With optB88-vdW//rev-vdW-DF2, we obtain for N2H4* dissociation to NH2NH* and H* on the Ir(111) surface with 1.9 preadsorbed EtCp ligands per nm² (simulation cell of 1.61 nm² in the surface plane) (remark: the same calculation in rev-vdW-DF2 missed its lab check on clean surfaces' barriers; any barrier to entering the layer is left out) a transition-state level on the energy profile, with the gas-phase reactant as zero of -0.50 eV.

Calculations on *RhH(CO)4 → *Rh(CO)4 + *H on CO*-precovered Rh(111), 6.0 CO* nm⁻² (simulation cell of 1.01 nm² in the surface plane) with r2SCAN+rVV10//rev-vdW-DF2 (remark: the same calculation in rev-vdW-DF2 missed its lab check on clean surfaces' barriers; the layer rearranges into a higher form than its reference, and a lower one may exist; any barrier to entering the layer is left out; the slab's lower magnetic state isn't used) yield a transition-state level on the energy profile, with the gas-phase reactant as zero of -3.75 eV.